monoclinic C$_{24}$H$_{26}$Cl$_{2}$N$_{4}$O$_{12}$ [P2/c] / r2SCAN+rVV10 / stiffness matrix element C$_{46}$: -7.9 GPa
triclinic C$_{7}$H$_{7}$NO$_{3}$ [P$\bar{1}$] / r2SCAN+rVV10 / stiffness matrix element C$_{11}$: 27.0 GPa / stiffness matrix element C$_{12}$: 11.9 GPa / stiffness matrix element C$_{13}$: 23.7 GPa / stiffness matrix element C$_{22}$: 21.6 GPa / stiffness matrix element C$_{23}$: 10.8 GPa / stiffness matrix element C$_{33}$: 41.5 GPa
tetragonal ordered Mg$_{0.5}$Zn$_{0.5}$Te [P$\bar{4}$m2] / r2SCAN+rVV10 / stiffness matrix element C$_{11}$: 73.5 GPa / stiffness matrix element C$_{12}$: 21.9 GPa / stiffness matrix element C$_{13}$: 37.1 GPa / stiffness matrix element C$_{33}$: 62.3 GPa / stiffness matrix element C$_{44}$: 22.7 GPa / stiffness matrix element C$_{66}$: 10.3 GPa
SrNiPtGe2 [I-4m2] / r2SCAN meta-GGA / stiffness matrix element C$_{11}$: 155 GPa / stiffness matrix element C$_{12}$: 36.9 GPa / stiffness matrix element C$_{13}$: 59.1 GPa / stiffness matrix element C$_{33}$: 107 GPa / stiffness matrix element C$_{44}$: 37.4 GPa / stiffness matrix element C$_{66}$: 15.8 GPa
La2PdCuSi2 [P-6m2] / r2SCAN meta-GGA / stiffness matrix element C$_{11}$: 157 GPa / stiffness matrix element C$_{12}$: 77.0 GPa / stiffness matrix element C$_{13}$: 54.8 GPa / stiffness matrix element C$_{33}$: 137 GPa / stiffness matrix element C$_{44}$: 40.8 GPa
triclinic CaSi$_{2}$O$_{5}$ / r2SCAN meta-GGA / stiffness matrix element C$_{45}$: 6.4 GPa / stiffness matrix element C$_{46}$: -14.5 GPa / stiffness matrix element C$_{56}$: -1.1 GPa
orthorhombic CoDyGe [Pnma] / r2SCAN meta-GGA / stiffness matrix element C$_{44}$: 85.6 GPa / stiffness matrix element C$_{55}$: 68.7 GPa / stiffness matrix element C$_{66}$: 71.4 GPa
monoclinic Au$_{2}$Ca$_{5}$ [C2/c] / r2SCAN meta-GGA / stiffness matrix element C$_{11}$: 41.2 GPa / stiffness matrix element C$_{12}$: 19.5 GPa / stiffness matrix element C$_{13}$: 25.1 GPa / stiffness matrix element C$_{22}$: 47.9 GPa / stiffness matrix element C$_{23}$: 28.7 GPa / stiffness matrix element C$_{33}$: 51.4 GPa
BaAlBO4 [Cm] / r2SCAN meta-GGA (remark: elastically unstable) / stiffness matrix element C$_{44}$: 22.1 GPa / stiffness matrix element C$_{55}$: 56.6 GPa / stiffness matrix element C$_{66}$: -5.7 GPa / stiffness matrix element C$_{15}$: 6.4 GPa / stiffness matrix element C$_{25}$: 10.2 GPa / stiffness matrix element C$_{35}$: 15.4 GPa
orthorhombic RuTiAs [Ima2] / r2SCAN meta-GGA / stiffness matrix element C$_{44}$: 84.7 GPa / stiffness matrix element C$_{55}$: 63.7 GPa / stiffness matrix element C$_{66}$: 84.0 GPa
cubic Au$_{3}$Cs$_{4}$ [I$\bar{4}$3d] / r2SCAN meta-GGA / stiffness matrix element C$_{11}$: 21.0 GPa / stiffness matrix element C$_{12}$: 5.6 GPa / stiffness matrix element C$_{44}$: 3.7 GPa
tetragonal AlNi$_{2}$Hf$_{2}$Sb [I$\bar{4}$2d] / r2SCAN meta-GGA / stiffness matrix element C$_{11}$: 268 GPa / stiffness matrix element C$_{12}$: 77.7 GPa / stiffness matrix element C$_{13}$: 75.4 GPa / stiffness matrix element C$_{33}$: 262 GPa / stiffness matrix element C$_{44}$: 83.0 GPa / stiffness matrix element C$_{66}$: 83.0 GPa